r2SCAN+rVV10 shifted to the HSE06 gap predicts that As3BiLa2 (space group Imm2) has a real part of the refractive index for E ∥ a at 589 nm of 3.77, a refractive index at 589 nm for light polarized along b of 4.87 and a RI at 589 nm (along c) of 5.15.

r2SCAN meta-GGA gives HfPdRhSn (space group F-43m) an ε1 at 633 nm of 8.9 and an Im(ε) at 633 nm of 11.